DFT results

La2 N6 Sr1 Ta2(105) (space group I4/mmm) was studied in r2SCAN meta-GGA, where its surface energy σ equals 1.09 J m-2.
Within r2SCAN meta-GGA, Ca2 Ni3 Si5(021) (space group Ibam) (no spin) is found to have a surface energy σ of 1.32 J m-2.
Co1 Cu16 La7 O32(001) (space group P1) was studied in r2SCAN meta-GGA, where its surface energy σ equals 1.04 J m-2.
Within r2SCAN meta-GGA, the (20-1) surface of K4(CO3)2·3H2O (space group C2/c) is found to have a surface energy σ of 0.34 J m-2.
Within r2SCAN meta-GGA, Cu1 Mg1 Zn1(010) (space group Imma) is found to have a surface energy σ of 1.44 J m-2.
La1 Pt2 Si2(201) (space group P4/nmm) was studied in r²SCAN+rVV10, where its surface energy σ equals 1.60 J m-2.
As1 Nb5 Si2(112) (space group I4/mcm) was studied in r2SCAN meta-GGA, where its surface energy σ equals 2.09 J m-2.
Within r2SCAN meta-GGA, h-ZrRuP(11-21) is found to have a surface energy σ of 1.76 J m-2.
Co1 Ni2(015) (space group Immm) was studied in r2SCAN meta-GGA, where its surface energy σ equals 2.47 J m-2.
Ge2 La1 Ni3(211) (space group Imma) (no spin) was studied in r2SCAN meta-GGA, where its surface energy σ equals 1.12 J m-2.
Within r2SCAN meta-GGA, alpha-MnO2(110) is found to have a surface energy σ of 0.91 J m-2.
Ir1 Pt1(0001) (space group R-3m) was studied in r2SCAN meta-GGA, where its surface energy σ equals 1.47 J m-2.
Within r2SCAN meta-GGA, a (10-11)-oriented surface of kotulskite (PdTe) (space group P63/mmc) is found to have a surface energy σ of 0.42 J m-2.
Within r2SCAN meta-GGA, Ag1 Ba2 In1 O4(101) (space group P4/mmm) (remark: may be polar) is found to have a surface energy σ of 0.84 J m-2.
Ge3 Se2 Te1(10-12) (space group P3m1) was studied in r²SCAN+rVV10, where its surface energy σ equals 0.35 J m-2.
The (001) surface of NaLiS (space group P4/nmm) was studied in r²SCAN+rVV10, where its surface energy σ equals 0.42 J m-2.